DFT results

Task: estimate the HSE06 result for a Fe_Ga-Ge_Ga pair in beta-gallia (charge +1, spin 5/2, on the Ga site with 4 O at a mean 1.84 Å and the Ga site with 6 O at a mean 2.00 Å, about C1 symmetry, nucleus: O with 2 Ga at 1.84 to 1.95 Å and 1 Fe at 1.93 Å, 1.93 Å from the atom with the most spin).
Answer: atomic p spin population ρ_p (PAW sphere) 0.123 electrons

Task: estimate the HSE06 on r2SCAN geometries result for an H atom (neighbours In at 1.97 Å (which has 5 O), In at 1.97 Å (5 O); nearest O at 2.57 and 2.58 Å) at an O vacancy holding one H (charge -1; as H on metal; the missing O was bonded to 3 In and 1 Zn; nearest metals In at 2.0 Å, In at 2.1 Å, Zn at 2.4 Å, Zn at 3.2 Å and Zn at 3.2 Å) in amorphous phase of In-Ga-Zn-O with 2:1:3 cation stoichiometry (remark: such values missed their lab check, which had only other elements; a learned potential made the glass; it may ionize in a larger cell; metals trap two of the electrons, and in HSE06 such forms are almost never as stable as charge +1; includes a lasting rearrangement of the glass).
Answer: C_Q (e²qQ/h) of ²H 0.056 MHz and quadrupolar asymmetry 0.14

Q: What does transition-state theory with Eckart tunneling on PBE0-D3(BJ)//ωB97X-D3(BJ) give for the homogeneous gas reaction CoH(PF3)4 + H → Co(PF3)4 + H2 (abstraction by H) (remark: not checked against measurements; in ωB97M-V at 300 °C it's limited by collisions, so only an upper bound; part of the path wasn't followed, so the barrier may be higher; overstated, as the saddle lies below the reactants)?
A: The log10 k at 100 °C (high-pressure limit, k in cm³ molecule⁻¹ s⁻¹) is -8.7, the log10 k at 200 °C (high-pressure limit, k in cm³ molecule⁻¹ s⁻¹) is -8.6, the log10 k at 300 °C (high-pressure limit, k in cm³ molecule⁻¹ s⁻¹) is -8.6 and the log10 k at 400 °C (high-pressure limit, k in cm³ molecule⁻¹ s⁻¹) is -8.5.

Q: What does r2SCAN give for monolayer CuBiP2S6 in the CuInP2S6 structure (in a form with no polar shift, on its own relaxed lattice) (remark: not checked against measurements)?
A: The energy relative to the polar phase is 296.65 meV per 10-atom cell.

Q: What does r2SCAN molecular dynamics give for a recoil event initiated on the arsenic sublattice of aluminium arsenide (space group F-43m, #216) (bonded to 4 Al, 144-atom cell at 0 K, kicked about 3° off [111], 68° from pointing at a bonded neighbour, on a line that passes 2.1 Å from the Al atom 4.2 Å ahead)?
A: The maximum PKA displacement at a recoil energy of 6.91 eV is 2.06 Å, the maximum PKA displacement at a recoil energy of 8.29 eV is 2.28 Å, the maximum PKA displacement at a recoil energy of 9.95 eV is 2.56 Å, the maximum PKA displacement at a recoil energy of 11.9 eV is 3.14 Å, the maximum PKA displacement at a recoil energy of 13.1 eV is 3.92 Å and the maximum PKA displacement at a recoil energy of 14.3 eV is 5.48 Å.

Q: What does r2SCAN on HSE06 geometries give for the point defect Ir_In in cubic indium sesquioxide (charge +1, spin 1/2, on the In site with 6 O at a mean 2.18 Å, about Ci symmetry, nucleus: O with 1 Ir at 2.01 Å and 3 In at 2.21 to 2.29 Å, 2.01 Å from the atom with the most spin, mean of 2 alike) (remark: in a test radical the isotropic part was over 25% off the all-electron value)?
A: The a_iso(¹⁷O) is -6.86 MHz and the A_dip(¹⁷O) (A∥ = A_iso + 2A_dip) is -7.45 MHz.

Task: estimate the r2SCAN result for an ordered alloy formed by replacing 1 out of every 16 W atoms with Zn in wolfram (space group Im-3m, #229) (neutral W15Zn cell of symmetry Pm-3m, in tension along [100], other stresses relaxed).
Answer: ΔV/V_0 at 15% tensile strain 4.2 %, ΔV/V_0 at 16.2% tensile strain 4.3 % and ΔV/V_0 at 17.5% tensile strain 4.1 %

Task: estimate the r2SCAN result for a Zn atom (with a share of the trapped electrons; neighbours O at 1.94, 2.08 and 2.32 Å; H at 1.75 Å; nearest metal Ga at 2.53 Å; 1.33 Å from the defect) at an O vacancy holding one H (charge -1; as H on metal; the missing O was bonded to 1 In, 1 Ga and 2 Zn; nearest metals Zn at 1.3 Å, Ga at 1.9 Å, Zn at 1.9 Å, In at 2.6 Å and Ga at 3.2 Å) in amorphous InGaZnO4 cooled from the melt at 3 K/ps (remark: not checked against measurements; a learned potential made the glass; it may ionize in a larger cell; metals trap two of the electrons, and in HSE06 such forms are almost never as stable as charge +1; without the cell's charged background, about 0.2 eV higher per unit of positive charge; with the core hole its sign may differ).
Answer: initial-state chemical shift of the Zn 1s binding energy from its mean in the defect-free film 0.93 eV and initial-state zinc 1s core-electron binding energy minus that of the same atom without the defect 0.79 eV

Q: What does ωB97M-V//r2SCAN+rVV10 give for the reaction Zn(tfac)* + Cl* → Zn vacancy + ZnCl(tfac)(g) (tfac = trifluoroacetylacetonate) at a top Zn atom (originally bonded to 4 Cl) on (100) facet of δ-ZnCl2 (1.82 nm² cell) (remark: not checked against measurements)?
A: The etch product desorption energy is 2.28 eV.

Task: estimate the r2SCAN+rVV10 result for an unsupported (001) nanosheet comprising 6 cationic layers of m-ZrO2 (P21/c) (2×1 cell, bare, doped with 2 Gd for Zr and 1 O vacancy per 54 Å² cell, dopants in the second cation layer) (remark: this method missed its lab check; includes a lasting rearrangement of the host; includes the doped film's leaving its phase with the dopants in the middle).
Answer: segregation energy (mid-film reference, negative values favorable) -0.244 eV per Gd

Q: What does r2SCAN + Landauer transport give for Ru substituting for Al at the Σ5 (210)[001] symmetric tilt grain boundary in CsCl-type RuAl (2.51 solute atoms per nm²) (remark: this method missed its lab check on pure metals' clean boundaries; the functionals differ on the solute's moment; may not be converged)?
A: The spin-up resistance-area product is 4.27 fΩ m² and the spin-down resistance-area product is 4.15 fΩ m².

Q: What does PBEsol give for the band of the rock of CH3 bonded to Si (mixed with the antisymmetric Si-C stretch of CH3 bonded to Si; the 2nd highest in wavenumber of 3 such; 2 modes per cell) at the reacting site before the step O-SiMe3* + ZrCp(NMe2)3 → O-Zr(C5H5)(NMe2)2* + SiMe3(NMe2) (earlier: SiMe3(NMe2) binds at O-H and loses NMe2 as HNMe2) on α-cristobalite SiO2(101) slab bearing 4.9 single silanols (≡Si-OH) per square nanometer of surface (1.6 nm² cell) (remark: not checked against measurements; rough, from few k-points)?
A: The infrared intensity per cell, sum of the two in-plane polarizations is 96 km/mol.